## Ho6Ni13Ga3 (space group P-3m1), (0001) surface, no spin
r²SCAN results
E_surf: 1.5 J m-2

## BeAl2SiN4 (space group Pc), (1 1 0) slab
r²SCAN results
remark: may be polar
E_surf: 2.4 J m-2

## praseodymium ruthenium silicide PrRu2Si2 (space group P4/nmm), (1 0 4) slab
r²SCAN results
E_surf: 1.6 J m-2

## LaYB2O6 (space group P-1), (0 1 0) slab
r²SCAN results
E_surf: 1.0 J m-2

## FeV3N4 (space group P63/mmc), (10-18) surface
r²SCAN results
E_surf: 2.6 J m-2

## Ba2InSb2F (space group P212121), (011) surface
r2SCAN+rVV10 results
E_surf: 0.7 J m-2

## indium aluminum sulfide InAlS3 (space group P6_1), (10-10) slab
r²SCAN results
E_surf: 0.5 J m-2

## LaCo2B2C (space group I4/mmm), (1 1 2) slab
r2SCAN+rVV10 results
E_surf: 1.6 J m-2

## LiBa3SbO6 (space group R-3c), (01-12) slab
r²SCAN results
E_surf: 0.8 J m-2

## Tm-Pt compound Tm2Pt (space group Pnma), (0 0 1) slab
r²SCAN results
E_surf: 1.1 J m-2

## copper germanide CuGe (space group P2_13), (2 1 1) slab
r²SCAN results
E_surf: 0.1 J m-2

## CaPtGa2 (space group Cmcm), (112) surface
r²SCAN results
E_surf: 1.0 J m-2

## spinel CdIn2S4, (3 1 1) slab
r2SCAN+rVV10 results
E_surf: 0.7 J m-2

## Ru2Pd (space group P-3m1), (0001) surface
r²SCAN results
E_surf: 1.3 J m-2

## SiS2 (space group I-42d), (1 0 0) slab
r²SCAN results
E_surf: 0.1 J m-2

## Ga12Sn5SiO30 (space group Amm2), (0 3 1) slab
r²SCAN results
E_surf: 1.1 J m-2

## In5Al7S18 (space group P1), (2-10) surface
r²SCAN results
E_surf: 0.5 J m-2

## Be2NiMnAl2O8 (space group P2_1/c), (1 1 2) slab
r2SCAN+U results
E_surf: 1.6 J m-2

## Al2Te3 (space group I-42d), (103) surface
r²SCAN results
remark: may be polar
E_surf: 0.2 J m-2

## Aurivillius-phase SrBi2Ta2O9 (space group Cmc21), (110) surface
r²SCAN results
E_surf: 1.1 J m-2

## ThRu2Si2 (space group Fddd), (100) surface
r²SCAN results
E_surf: 1.8 J m-2

## Sc7O6N2 (space group P-1), (1 -1 2) slab
r²SCAN results
E_surf: 1.3 J m-2

## lanthanum aluminum silicide LaAlSi2 (space group P-3m1), (01-13) slab
r²SCAN results
E_surf: 0.9 J m-2

## AgBi2O2(PO4) (space group P21), (10-1) surface
r2SCAN+rVV10 results
E_surf: 0.6 J m-2

## Zr-Ir-Au compound Zr5Ir3Au7 (space group I4mm), (0 0 1) slab
r²SCAN results
E_surf: 1.6 J m-2

## β-MnB, (2 1 0) slab
r²SCAN results
E_surf: 2.5 J m-2

## Mn5Pt6Sb5 (space group I-4), (312) surface
r²SCAN results
E_surf: 1.0 J m-2

## TiNiZn2 (space group Fm-3m), (311) surface, no spin
r²SCAN results
remark: perhaps lowered by a distortion
E_surf: 1.6 J m-2

## Hf2Ta4Rh7GeSb5Te (space group P1), (3 1 0) slab
r²SCAN results
remark: may be polar
E_surf: 1.8 J m-2

## AgInSn2Se2S4 (space group I41/amd), (112) surface
r²SCAN results
E_surf: 0.4 J m-2

## pyrochlore Lu2Pt2O7, (1 1 0) slab
r²SCAN results
E_surf: 2.4 J m-2

## LuHf2ON3 (space group Cmcm), (0 0 1) slab
r²SCAN results
E_surf: 1.4 J m-2